Formula & Space group & System & Method & Remark & Result \\
\hline
WHf$_{3}$S$_{8}$ & P$\bar{6}$m2, No. 187 & - & r2SCAN+rVV10 & - & density of states within about 0.4 eV of the Fermi level 0.224 states/eV per atom \\
Hf$_{3}$NbC$_{4}$ & Pmmm, No. 47 & - & rSCAN & - & density of states within about 0.2 eV of the Fermi level 0.203 states/eV per atom \\
Nb$_{5}$Pd & Cmmm, No. 65 & - & PET-OMat-S (machine-learned potential) & - & shear modulus (Hill average) 47.76 GPa; Young's modulus (Hill average) 131.5 GPa; Poisson's ratio (Hill average) 0.377; longitudinal speed of sound in a polycrystal 5.210 km/s; transverse speed of sound in a polycrystal 2.318 km/s; elastic Debye temperature 298.4 K \\
Cd$_{3}$Zn$_{3}$S$_{2}$Se$_{4}$ & Cm, No. 8 & - & r2SCAN meta-GGA & - & energy of formation -0.82 eV/atom \\
MgZn$_{2}$O$_{3}$ & I$\bar{4}$m2, No. 119 & under biaxial strain of -2% in the (001) plane & DFT (PBEsol) & - & volume 11.7 Å³/atom \\
MgPt$_{2}$Ga & P4/mmm, No. 123 & - & DFT (PBEsol) & - & lowest optical phonon at the zone centre (negative if imaginary) 79.10 cm⁻¹ \\
NiLi$_{3}$ & P4/mmm, No. 123 & - & HSE06 hybrid DFT & doubtful: it relaxed to a cell whose proportions differ from the given one's by over 8% & density of states within about 0.2 eV of the Fermi level 0.374 states/eV per atom; mean Fermi velocity 7.645 10⁵ m/s; shear modulus (Hill average) 9.00 GPa; Young's modulus (Hill average) 24.26 GPa; elastic constant C11 47.34 GPa; elastic constant C12 7.48 GPa \\
AuCuCoSn & P3m1, No. 156 & pressure: 15 GPa & HSEsol & - & calculated band gap 0.00 eV \\
Mg$_{2}$Nb$_{2}$Ti & I4/mmm, No. 139 & - & MACE-MPA-0 (machine-learned potential) & - & volume 19.0 Å³/atom \\
SiSn & P63mc & +2% biaxial strain in the (0001) plane, other dimensions held & GFN1-xTB (tight binding) & - & energy relative to the unstrained cell 9.606 meV/atom; mean in-plane stress, positive in tension 2.708 GPa \\
CsRbH$_{2}$ & R3m, No. 160 & - & optB88-vdW & - & lowest optical phonon at the zone centre (negative if imaginary) 43.83 cm⁻¹ \\
AuInSn & Pmn21 & - & r2SCAN+SOC & - & volume 24.6 Å³/atom \\
Ta$_{4}$Rh & I4/m, No. 87 & - & LDA (VWN) & - & density of states within about 0.2 eV of the Fermi level 0.685 states/eV per atom \\
LaLuV2O8 & I-4m2 & +0.5% biaxial strain in the (001) plane & r2SCAN meta-GGA & - & volume 14.1 Å³/atom \\
Rb$_{2}$PdF$_{6}$ & P$\bar{3}$m1, No. 164 & - & SevenNet-l3i5 (machine-learned potential) & - & energy of formation -2.14 eV/atom \\
Rb$_{2}$LiIrBr$_{6}$ & P$\bar{3}$m1, No. 164 & under biaxial strain of -2.4% in the (11$\bar{2}$0) plane & HSE06 hybrid DFT & - & volume 30.5 Å³/atom \\